Computed values

DFT-LDA run on NbNi₂ (100) [Cmcm], 7.8 Å film (remark: doubtful: it includes the strain energy of another functional's geometry) finished: surface energy = 3.13 J/m²
PET-MAD-S 1.6 (machine-learned potential) run on Bi₃AsS₃ (010) [P2₁/m], 8.2 Å film finished: surface energy = 0.28 J/m²
optB88-vdW run on Sr2CuSi [R3m] finished: density of states within about 0.4 eV of the Fermi level = 0.619 states/eV per atom
HISS run on NbAu₂ [I4/mmm] finished: theoretical band gap = 0.00 eV
HSE06 hybrid DFT run on Gd2S3-type Sc₂O₃ (100), 11.2 Å film finished: ionization potential = 7.57 eV
OFR2 run on Y₂Ge [P31m], neutral Y vacancy (12-fold site), 27-atom cell finished: density of states within about 0.4 eV of the Fermi level = 1.090 states/eV per atom
r2SCAN meta-GGA run on Fr2LiAlF6 [P-3m1], Ba substituting for Fr, 1 in 6 (remark: doubtful) finished: change in volume per atom = 4.262 %
PET-OMat-S (machine-learned potential) run on Ru₂Co₂PtAl₅ [P4mm], neutral Co vacancy (14-fold site), 40-atom cell, from the pure elements finished: formation energy = 1.27 eV